Within DFT-r2SCAN, an O atom (bonded to 1 In and 3 Zn; 2.95 Å from the defect) at interstitial H (charge -1; as H on metal; nearest metals Zn at 1.8 Å, Zn at 1.8 Å, Zn at 2.5 Å, Zn at 2.7 Å and In at 3.0 Å) in a-In–Ga–Zn–O with cation ratio In:Ga:Zn = 1:1:2 (remark: not checked against measurements; a learned potential made the glass; usually not the lowest form at this charge; without the cell's charged background, about 0.2 eV higher per unit of positive charge; with the core hole its sign may differ) is found to have an initial-state O 1s binding energy relative to the average for oxygen in the defect-free film of 0.12 eV and an initial-state contribution to the O 1s binding energy shift, referenced to the same atom with no defect present of -0.04 eV.
Within DFT-r2SCAN, an O atom (bonded to 4 In; 3.14 Å from the defect) at interstitial H (charge +1; as a hydroxyl; nearest metals Zn at 2.4 Å, In at 2.6 Å, Zn at 2.7 Å, In at 2.7 Å and In at 2.8 Å) in amorphous indium-zinc oxide (5:1 In:Zn) (remark: not checked against measurements; a learned potential made the glass; without the cell's charged background, about 0.2 eV higher per unit of positive charge; with the core hole its sign may differ) is found to have an initial-state O 1s binding energy relative to the average for oxygen in the defect-free film of 0.18 eV and an initial-state contribution to the O 1s binding energy shift, referenced to the same atom with no defect present of 0.12 eV.
An O atom (bonded to 1 In, 1 Ga and 1 Zn; to 1 In, 2 Ga and 1 Zn without the defect; 2.78 Å from the defect) at an O vacancy (charge 0; the missing O was bonded to 1 Ga and 3 Zn; nearest metals Zn at 1.2 Å, Ga at 1.4 Å, Zn at 3.0 Å, Zn at 3.2 Å and Ga at 3.2 Å) in a-In–Ga–Zn–O with cation ratio In:Ga:Zn = 1:3:2 was studied in DFT-r2SCAN (remark: not checked against measurements; a learned potential made the glass; includes a lasting rearrangement of the glass; with the core hole its sign may differ), where its initial-state O 1s binding energy relative to the average for oxygen in the defect-free film equals -0.52 eV and its initial-state contribution to the O 1s binding energy shift, referenced to the same atom with no defect present equals -0.20 eV.
An O atom (bonded to 3 Ga; 3.14 Å from the defect) at an O vacancy holding one H (charge -1; as H on metal; the missing O was bonded to 1 In, 1 Ga and 1 Zn; nearest metals Ga at 1.7 Å, In at 2.0 Å, Zn at 2.2 Å, Ga at 3.2 Å and Ga at 3.7 Å) in amorphous In-Ga-Zn oxide (In:Ga:Zn = 1:4:1) was studied in DFT-r2SCAN (remark: not checked against measurements; a learned potential made the glass; metals trap two of the electrons, and in HSE06 such forms are almost never as stable as charge +1; without the cell's charged background, about 0.2 eV higher per unit of positive charge; with the core hole its sign may differ), where its initial-state O 1s binding energy relative to the average for oxygen in the defect-free film equals -0.12 eV and its initial-state contribution to the O 1s binding energy shift, referenced to the same atom with no defect present equals 0.17 eV.